Formula	Symmetry	Method	Remark	Enthalpy of formation [eV per atom]
Ti5Ni7	P-3m1	PET-OMat-S (machine-learned potential)	-	-0.36
CoCu	R-3m	HSE06	doubtful: it includes the strain energy of another functional's geometry	0.07
Al2CS	I-42d	r2SCAN+D3(BJ)	doubtful: it includes the strain energy of another functional's geometry	-0.78
Ta5W4Al	P4/mmm	r2SCAN+SOC	doubtful: it includes the strain energy of another functional's geometry	-0.13